Computed values

Crystal  Symmetry  Functional  Result
Pd2PtZn2O8  C2/m, no. 12  r2SCAN meta-GGA  median energy of the optical transitions 4.116 eV
Ti2Al3Ru3  R-3m  DFT-LDA  density of states within about 0.4 eV of the Fermi level 0.811 states/eV per atom
Ag2Cu3NiSn2  Pm, no. 6  PET-OMat-S (machine-learned potential)  bulk modulus 98 GPa
C12Cl8N4Se2  C2/m  r²SCAN+D3(BJ)  calculated band gap 0.28 eV